## La₃Mn₂C₆ (P6₃/m)
r2SCAN meta-GGA results
C–C nearest-neighbor distance: 1.35 Å
shortest Mn–C bond length: 1.80 Å
shortest La–C bond length: 2.60 Å

## ZrNbRu₂ (P4/mmm)
r2SCAN meta-GGA results
DOS at the Fermi level: 0.73 per eV per atom

## Zn2PbAs2 (P-3m1)
r2SCAN meta-GGA results
V/N: 22.1 Å³ per atom

## Ni₂SnSb (P-6m2)
r2SCAN meta-GGA results
formation energy per atom: -0.26 eV/atom

## TlPu₂Cl₆ (C2/m)
r2SCAN+U results
VBM-referenced center of mass of the occupied Pu 5f partial DOS: -1.34 eV
chlorine 3p occupation number per atom: 5.4
VBM-referenced center of mass of the occupied Cl 3p partial DOS: -5.13 eV

## Sm₆Co₂Ga (Immm)
r2SCAN meta-GGA results
stiffness coefficient c11: 86.3 GPa
stiffness coefficient c12: 31.2 GPa
stiffness coefficient c13: 36.7 GPa
stiffness coefficient c22: 78.1 GPa
stiffness coefficient c23: 33.8 GPa
stiffness coefficient c33: 76.3 GPa

## MgAl₂S₄ (Pnma)
r2SCAN with spin–orbit coupling results
valence-band spin splitting: 0.00 meV
k-linear spin-splitting coefficient of the valence band: 0.00 eV Å
spin splitting of the conduction band: 0.00 meV
coefficient α of the linear-in-k spin splitting in the conduction band: 0.00 eV Å

## YRh₂Sb (P2₁/m)
r2SCAN meta-GGA results
C_abs/V of a small sphere in water (400–700 nm): 15 μm²/μm³
C_abs/V of a small sphere in water (700–1350 nm): 6.5 μm²/μm³

## WSb₂S (C2/m)
HSE06 hybrid DFT results
calculated band gap with SOC: 0.00 eV

## Rb₂B₁₀O₁₄(OH)₄·H₂O (P-1)
r2SCAN shifted to the HSE06 gap results
refractive index na at 589 nm: 1.50
index of refraction at 4° to the b-axis for a wavelength of 589 nm: 1.52
589 nm index of refraction with vibration direction nearly normal to (001): 1.57

## SrNpF₆ (Fm-3m)
r2SCAN meta-GGA results
shortest Np–F bond length: 2.17 Å
shortest Sr–F bond length: 2.41 Å

## Zr₃PdPt₂ZnIn₂ (Amm2)
r2SCAN meta-GGA results
imaginary part of the interband dielectric function at 3 eV: 15
imaginary part of the interband dielectric function at 5 eV: 11